{"compound": "Cd4ZnSSe4", "space_group": "R3m, No. 160", "system": "neutral sulfur-on-selenium antisite (site 1 of 4), 30-atom cell, μi = μi(pure element)", "method": "r2SCAN+rVV10", "remark": "doubtful: it includes the strain energy of another functional's geometry", "formation energy [eV]": -0.22}
{"compound": "Sr2Ag4In3Al", "space_group": "P-4m2, No. 115", "system": "neutral aluminum-on-silver antisite (site 3 of 3), 30-atom cell, μi = μi(pure element)", "method": "optB88-vdW", "remark": "doubtful: it includes the strain energy of another functional's geometry", "formation energy [eV]": -0.07}